Formula & Space group & Method & Remark & Result \\
\hline
monoclinic magnesium tin nitride & Cm, monoclinic & DFT (PBEsol) & - & Hill shear modulus 58.09 GPa; VRH-averaged elastic modulus E 151.0 GPa; ν (Hill average) 0.300; polycrystalline longitudinal sound velocity 6.328 km/s; v$_{t}$ (polycrystal) 3.384 km/s \\
tetragonal TiCuAl$_{2}$ & P4/mmm, tetragonal & PET-OMAD-S (machine-learned potential) & - & Hill shear modulus 65.02 GPa; VRH-averaged elastic modulus E 164.0 GPa; c$_{11}$ 180.1 GPa; c$_{12}$ 77.31 GPa; c$_{13}$ 86.20 GPa; c$_{33}$ 170.8 GPa \\
monoclinic Al$_{4}$NPBi$_{2}$ & Pm, monoclinic & MACE-MPA-0 (machine-learned potential) & doubtful: it relaxed to a cell whose proportions differ from the given one's by over 8% & Hill shear modulus 13.53 GPa; VRH-averaged elastic modulus E 37.65 GPa; ν (Hill average) 0.392; polycrystalline longitudinal sound velocity 3.798 km/s; v$_{t}$ (polycrystal) 1.601 km/s; elastic Debye temperature θ$_{D}$ 191.0 K \\
monoclinic Cu$_{2}$In$_{2}$SO$_{3}$ & Cm, monoclinic & MACE-MPA-0+D3(BJ) (machine-learned potential) & doubtful: the cells may differ in a second way, such as a distortion that only some of them made, so their differences needn't come from the stated change & Hill shear modulus 27.95 GPa; VRH-averaged elastic modulus E 76.03 GPa; highest Γ-point phonon frequency of the simulation cell 583.5 cm⁻¹; E$_{mix}$ (ref. CuInO$_{2}$ and CuInS$_{2}$, both R$\bar{3}$m) 65.16 meV/atom \\
tetragonal Y$_{2}$HfGa$_{5}$ & I4mm, tetragonal & PET-OMat-S (machine-learned potential) & - & Hill shear modulus 13.99 GPa; VRH-averaged elastic modulus E 39.57 GPa; c$_{11}$ 124.1 GPa; c$_{12}$ 48.63 GPa; c$_{13}$ 55.99 GPa; c$_{33}$ 125.7 GPa \\
rhombohedral Cu$_{2}$SnSb & R3m, rhombohedral & MACE-MPA-0 (machine-learned potential) & - & Hill shear modulus 12.99 GPa; VRH-averaged elastic modulus E 36.43 GPa; c$_{11}$ 72.66 GPa; c$_{12}$ 52.40 GPa; c$_{13}$ 55.44 GPa; c$_{33}$ 96.92 GPa \\
stannite Ag$_{2}$ZnSiS$_{4}$ & - & DFT (PBEsol) & - & Hill shear modulus 22.68 GPa; VRH-averaged elastic modulus E 61.67 GPa; c$_{11}$ 87.90 GPa; c$_{12}$ 61.34 GPa; c$_{13}$ 64.94 GPa \\
monoclinic Fe$_{2}$CoPd$_{3}$ & P2/m, monoclinic & EAM (force field) & - & Hill shear modulus 57.61 GPa; VRH-averaged elastic modulus E 156.4 GPa; ν (Hill average) 0.357; polycrystalline longitudinal sound velocity 5.042 km/s; v$_{t}$ (polycrystal) 2.375 km/s; elastic Debye temperature θ$_{D}$ 336.1 K \\
RhAgCu4 & F-43m & PET-MAD-S 1.6 (machine-learned potential) & - & Hill shear modulus 59.97 GPa; VRH-averaged elastic modulus E 158.5 GPa; c$_{11}$ 206.1 GPa; c$_{12}$ 119.2 GPa; c$_{44}$ 74.43 GPa; ν (Hill average) 0.322 \\
Rh2FeAl & P4/mmm & MACE-MPA-0 (machine-learned potential) & - & Hill shear modulus 85.64 GPa; VRH-averaged elastic modulus E 227.1 GPa; c$_{11}$ 345.4 GPa; c$_{12}$ 130.6 GPa; c$_{13}$ 175.9 GPa; c$_{33}$ 301.9 GPa \\
rhombohedral Hf$_{2}$AlC & R$\bar{3}$m, rhombohedral & PET-OMat-S (machine-learned potential) & - & Hill shear modulus 85.72 GPa; VRH-averaged elastic modulus E 211.4 GPa; c$_{11}$ 279.6 GPa; c$_{12}$ 59.95 GPa; c$_{13}$ 65.66 GPa; c$_{33}$ 247.9 GPa \\
orthorhombic In$_{2}$GaAl$_{2}$Sb$_{5}$ & Imm2, orthorhombic & PET-MAD-S 1.6+D3(BJ) (machine-learned potential) & - & Hill shear modulus 23.51 GPa; VRH-averaged elastic modulus E 60.69 GPa; ν (Hill average) 0.291; empirical Vickers hardness estimate 3.550 GPa; polycrystalline longitudinal sound velocity 3.930 km/s; v$_{t}$ (polycrystal) 2.135 km/s \\
cubic MgIrCuAl & F$\bar{4}$3m, cubic & MACE-MPA-0 (machine-learned potential) & - & Hill shear modulus 43.45 GPa; VRH-averaged elastic modulus E 117.7 GPa; c$_{11}$ 156.2 GPa; c$_{12}$ 124.3 GPa; c$_{44}$ 82.62 GPa; ν (Hill average) 0.355 \\
cubic TiFeCoGa & F$\bar{4}$3m, cubic & r2SCAN meta-GGA & - & Hill shear modulus 135.6 GPa; VRH-averaged elastic modulus E 335.5 GPa; c$_{11}$ 376.9 GPa; c$_{12}$ 130.2 GPa; c$_{44}$ 144.5 GPa; ν (Hill average) 0.237 \\
rhombohedral CuAlF$_{6}$ & R$\bar{3}$, rhombohedral & DFT (PBEsol) & - & Hill shear modulus 51.01 GPa; VRH-averaged elastic modulus E 114.0 GPa; c$_{11}$ 100.8 GPa; c$_{12}$ -11.20 GPa; c$_{13}$ 42.27 GPa; c$_{33}$ 144.0 GPa \\
monoclinic Ba$_{2}$La$_{2}$TeS$_{3}$ & Cm, monoclinic & PET-OMAD-S (machine-learned potential) & - & Hill shear modulus 25.03 GPa; VRH-averaged elastic modulus E 65.37 GPa; highest Γ-point phonon frequency of the simulation cell 221.5 cm⁻¹; E$_{mix}$ (ref. BaLaTe$_{2}$ and BaLaS$_{2}$, both R$\bar{3}$m) 23.36 meV/atom; ν (Hill average) 0.306; polycrystalline longitudinal sound velocity 4.055 km/s \\